Computed values

[DFT-r2SCAN] monoclinic Sr2Zn3Al2 (space group C2/m, #12): number of electrons in occupied 3d states per Zn atom = 10, occupied Zn 3d band center relative to the Fermi level = -7.54 eV, number of electrons in occupied 3p states per Al atom = 3.3, occupied Al 3p band center relative to the Fermi level = -2.40 eV
[DFT-r2SCAN] CePtSn (space group Pnma): number of electrons in occupied 5s states per Sn atom = 1.3, occupied Sn 5s band center relative to the Fermi level = -7.64 eV, number of electrons in occupied 5p states per Sn atom = 2.8, occupied Sn 5p band center relative to the Fermi level = -2.69 eV
[DFT-r2SCAN] monoclinic K3Rh2IrSe6 (space group C2/m, #12): number of electrons in occupied 3p states per K atom = 6.0, barycentre of the filled part of the K 3p band referenced to the valence band edge Ev = -14.54 eV, number of electrons in occupied 4d states per Rh atom = 8.0, barycentre of the filled part of the Rh 4d band referenced to the valence band edge Ev = -2.22 eV, number of electrons in occupied 5d states per Ir atom = 7.7, barycentre of the filled part of the Ir 5d band referenced to the valence band edge Ev = -2.29 eV
[r2SCAN+rVV10] orthorhombic K8Sb2Se (space group Immm, #71): number of electrons in occupied 4p states per Se atom = 5.4, barycentre of the filled part of the Se 4p band referenced to the valence band edge Ev = -2.00 eV
[DFT-r2SCAN] tetragonal CrFeCo2 (space group P4/mmm, #123): number of electrons in occupied 3d states per Cr atom = 5.0, occupied Cr 3d band center relative to the Fermi level = -2.73 eV, number of electrons in occupied 3d states per Fe atom = 6.7, occupied Fe 3d band center relative to the Fermi level = -3.20 eV, number of electrons in occupied 3d states per Co atom = 7.8, occupied Co 3d band center relative to the Fermi level = -2.35 eV
[DFT-r2SCAN] orthorhombic Mo2CoNi (space group Pmm2, #25): number of electrons in occupied 4d states per Mo atom = 5.3, occupied Mo 4d band center relative to the Fermi level = -2.77 eV, number of electrons in occupied 3d states per Co atom = 7.7, occupied Co 3d band center relative to the Fermi level = -2.35 eV, number of electrons in occupied 3d states per Ni atom = 8.7, occupied Ni 3d band center relative to the Fermi level = -2.34 eV
[DFT-r2SCAN] tetragonal Fe11Co5 (space group P4/mmm, #123): number of electrons in occupied 3d states per Fe atom = 6.7, occupied Fe 3d band center relative to the Fermi level = -2.72 eV, number of electrons in occupied 3d states per Co atom = 7.8, occupied Co 3d band center relative to the Fermi level = -2.65 eV
[r2SCAN+U] LiCr3O8 (space group C2/m): number of electrons in occupied 3d states per Cr atom = 3.9, barycentre of the filled part of the Cr 3d band referenced to the valence band edge Ev = -3.76 eV, number of electrons in occupied 2p states per O atom = 4.7, barycentre of the filled part of the O 2p band referenced to the valence band edge Ev = -3.00 eV
[DFT-r2SCAN] monoclinic K3VO3Se (space group P21/m, #11): number of electrons in occupied 3p states per K atom = 6.0, barycentre of the filled part of the K 3p band referenced to the valence band edge Ev = -12.62 eV, number of electrons in occupied 3d states per V atom = 3.1, barycentre of the filled part of the V 3d band referenced to the valence band edge Ev = -3.29 eV, number of electrons in occupied 2p states per O atom = 4.9, barycentre of the filled part of the O 2p band referenced to the valence band edge Ev = -2.55 eV
[DFT-r2SCAN] tetragonal Nd2MoO6 (space group I41/acd, #142): number of electrons in occupied 5d states per Nd atom = 1.2, barycentre of the filled part of the Nd 5d band referenced to the valence band edge Ev = -2.16 eV, number of electrons in occupied 4d states per Mo atom = 3.4, barycentre of the filled part of the Mo 4d band referenced to the valence band edge Ev = -4.74 eV, number of electrons in occupied 2p states per O atom = 4.8, barycentre of the filled part of the O 2p band referenced to the valence band edge Ev = -2.33 eV
[DFT-r2SCAN] Cs2GeW3O12 (space group C2): number of electrons in occupied 5p states per Cs atom = 6.0, barycentre of the filled part of the Cs 5p band referenced to the valence band edge Ev = -6.06 eV, number of electrons in occupied 4s states per Ge atom = 0.5, barycentre of the filled part of the Ge 4s band referenced to the valence band edge Ev = -7.68 eV, number of electrons in occupied 4p states per Ge atom = 0.9, barycentre of the filled part of the Ge 4p band referenced to the valence band edge Ev = -4.70 eV
[DFT-r2SCAN] monoclinic LaCu2Sn2 (space group C2/m, #12): number of electrons in occupied 5d states per La atom = 2.2, occupied La 5d band center relative to the Fermi level = -2.29 eV, number of electrons in occupied 4f states per La atom = 0.2, occupied La 4f band center relative to the Fermi level = -1.63 eV, number of electrons in occupied 3d states per Cu atom = 9.7, occupied Cu 3d band center relative to the Fermi level = -3.29 eV
[DFT-r2SCAN] orthorhombic ScTi2 (space group Cmcm, #63): number of electrons in occupied 3d states per Sc atom = 1.9, occupied Sc 3d band center relative to the Fermi level = -1.14 eV, number of electrons in occupied 3d states per Ti atom = 2.9, occupied Ti 3d band center relative to the Fermi level = -1.02 eV
[r2SCAN+rVV10] Cs3AgPb2Br9 (space group P-3m1): number of electrons in occupied 5p states per Cs atom = 6.0, occupied Cs 5p band center relative to the Fermi level = -7.79 eV, number of electrons in occupied 4d states per Ag atom = 9.7, occupied Ag 4d band center relative to the Fermi level = -3.27 eV, number of electrons in occupied 6s states per Pb atom = 1.9, occupied Pb 6s band center relative to the Fermi level = -7.09 eV
[DFT-r2SCAN] Rh2In2Ga (space group Immm): number of electrons in occupied 4d states per Rh atom = 8.4, occupied Rh 4d band center relative to the Fermi level = -2.61 eV, number of electrons in occupied 5s states per In atom = 1.0, occupied In 5s band center relative to the Fermi level = -5.95 eV, number of electrons in occupied 5p states per In atom = 1.9, occupied In 5p band center relative to the Fermi level = -3.61 eV
[DFT-r2SCAN] HgIn4SnS8 (space group R3m): number of electrons in occupied 5d states per Hg atom = 9.9, occupied Hg 5d band center relative to the Fermi level = -7.74 eV, number of electrons in occupied 5s states per In atom = 1.0, occupied In 5s band center relative to the Fermi level = -7.39 eV, number of electrons in occupied 5p states per In atom = 1.5, number of electrons in occupied 5s states per Sn atom = 1.8